| crystal | system | theory | bond length r(H–C) in the defect centre [Å] |
|---|---|---|---|
| 4H-SiC | (Ti_Si–H_i) defect complex, 4H structure, net charge +1, Cs-symmetric geometry | PBEsol at r²SCAN's lattice | 1.107 |